DFT results

BaCuO4 (P-1) | PBEsol (remark: doubtful) | hole mass (harmonic mean over directions): 2.696 m_e
ZnCdMg₂Se₄ (P4̄2m, no. 111) | PBEsol | elastic constant C13: 45.37 GPa | elastic constant C33: 65.43 GPa | elastic constant C44: 24.27 GPa | Poisson's ratio (Hill average): 0.351 | longitudinal speed of sound in a polycrystal: 4.157 km/s | transverse speed of sound in a polycrystal: 1.992 km/s
HfTa2C2 (Immm) | PET-OMAD-S (machine-learned potential) | bulk modulus: 218 GPa
ZnHgSSe (R3m, no. 160) | r2SCANh | volume: 24 Å³ per atom
Fe₂Ag₂SeTe₃ (C2, no. 5) | AM05 (remark: not the ground state) | density of states within about 0.2 eV of the Fermi level: 1.337 states/eV per atom | spin polarisation near the Fermi level: -47.55 % | largest spin moment on one atom: 3.098 μB
α-O (C2/m), at 4.5 GPa | rVV10 | largest spin moment on one atom: 0.646 μB
SeO₃ (P2₁/c, no. 14) | PET-OMat-S+D3(BJ) (machine-learned potential) (remark: without LO-TO splitting) | top optical phonon: 1000 cm⁻¹
chalcopyrite-type ZnSiP₂ | PET-OMat-S (machine-learned potential) | volume: 19 Å³ per atom